Q: What does DFT (r2SCAN) give for tetragonal La2MgPt4Sn3 (space group P-4m2)?
A: The DOS at the Fermi level (SOC included) is 0.49 per eV per atom.

Q: What does DFT (r2SCAN) give for hexagonal EuHg3 (space group P6_3/mmc)?
A: The DOS at the Fermi level (SOC included) is 0.61 per eV per atom.

Task: estimate the DFT (r2SCAN) result for orthorhombic Sr2PtGa3 (space group Fmmm).
Answer: DOS at the Fermi level (SOC included) 0.55 per eV per atom

Task: estimate the r²SCAN+rVV10 result for monoclinic Au4GaBi5 (space group C2/m).
Answer: DOS at the Fermi level (SOC included) 0.35 per eV per atom

Task: estimate the r²SCAN+rVV10 result for tetragonal SrNiBi2 (space group P4/nmm).
Answer: DOS at the Fermi level (SOC included) 0.67 per eV per atom

Task: estimate the r²SCAN+rVV10 result for Pu2ICl3 (space group C2/m).
Answer: DOS at the Fermi level (SOC included) 0.45 per eV per atom

Q: What does r²SCAN+rVV10 give for tetragonal LaZrSb (space group I4/mmm)?
A: The DOS at the Fermi level (SOC included) is 0.76 per eV per atom.

Q: What does DFT (r2SCAN) give for tetragonal Sc4AuZn3 (space group P4/mmm)?
A: The DOS at the Fermi level (SOC included) is 0.69 per eV per atom.

Q: What does DFT (r2SCAN) give for orthorhombic Ni8InSn2 (space group Immm)?
A: The DOS at the Fermi level (SOC included) is 0.73 per eV per atom.

Q: What does DFT (r2SCAN) give for Ba2Pd4CuSn3 (space group P-4m2)?
A: The DOS at the Fermi level (SOC included) is 0.52 per eV per atom.

Q: What does DFT (r2SCAN) give for orthorhombic Ag2InSn (space group Amm2)?
A: The DOS at the Fermi level (SOC included) is 0.33 per eV per atom.

Task: estimate the r²SCAN+rVV10 result for trigonal Cu2PtTe6 (space group P-31m).
Answer: DOS at the Fermi level (SOC included) 0.40 per eV per atom

Task: estimate the r²SCAN+rVV10 result for orthorhombic Y4CBiSb (space group Cmcm).
Answer: DOS at the Fermi level (SOC included) 0.71 per eV per atom

Q: What does DFT (r2SCAN) give for orthorhombic Y3SnS6 (space group Cmc2_1)?
A: The DOS at the Fermi level (SOC included) is 0.12 per eV per atom.

Q: What does DFT (r2SCAN) give for tetragonal Sr2Pt3AuSi4 (space group P-4m2)?
A: The DOS at the Fermi level (SOC included) is 0.38 per eV per atom.

Task: estimate the DFT (r2SCAN) result for cubic CaIrP (space group P2_13).
Answer: DOS at the Fermi level (SOC included) 0.19 per eV per atom and cohesive energy with SOC 5.07 eV atom⁻¹

Task: estimate the DFT (r2SCAN) result for hexagonal Ir2B3 (space group P6_3/mmc).
Answer: DOS at the Fermi level (SOC included) 0.21 per eV per atom and cohesive energy with SOC 6.41 eV atom⁻¹

Task: estimate the DFT (r2SCAN) result for cubic Hf3Cu (space group Pm-3n).
Answer: DOS at the Fermi level (SOC included) 1.03 per eV per atom and cohesive energy with SOC 5.41 eV atom⁻¹

Task: estimate the r²SCAN+rVV10 result for Y3In3ZrTe8 (space group R-3m).
Answer: DOS at the Fermi level (SOC included) 0.08 per eV per atom

Q: What does DFT (r2SCAN) give for hexagonal Zr6AuSb2 (space group P-62m)?
A: The DOS at the Fermi level (SOC included) is 0.61 per eV per atom.

Q: What does DFT (r2SCAN) give for HfZr2Fe3 (space group P4/mmm)?
A: The DOS at the Fermi level (SOC included) is 0.37 per eV per atom and the cohesive energy with SOC is 5.23 eV atom⁻¹.

Q: What does DFT (r2SCAN) give for trigonal Hf4Ga2CN (space group P-3m1)?
A: The DOS at the Fermi level (SOC included) is 0.33 per eV per atom.

Task: estimate the DFT (r2SCAN) result for Y2Ir3PdGa4 (space group P-4m2).
Answer: DOS at the Fermi level (SOC included) 0.48 per eV per atom

Q: What does r²SCAN+rVV10 give for rhombohedral MgHf4Te8 (space group R-3m)?
A: The DOS at the Fermi level (SOC included) is 0.39 per eV per atom.